With r2SCAN-D4//ωB97X-D3(BJ), we obtain for the gas-phase dissociative electron attachment e⁻ + SiCpH2 → SiH2⁻ + Cp (remark: not checked against measurements) a minimum energy thermochemically required for the reaction at 0 K of 0.87 eV.
With r2SCAN + Landauer transport, we obtain for the C11b MoSi2(110) / 7.1 S atoms per nm² / C11b MoSi2(110) junction (listed from the bottom up, close-packed rows parallel) (remark: this method missed its lab check on sharp joins of pure metals; an idealized interface; sensitive to the cell, as the crystal has few channels) an AR of 9.61 fΩ m², a mean reflection coefficient for electrons of 51.9 % and a conductance per area from the Landauer formula of 0.05399 ×10¹⁵ S/m².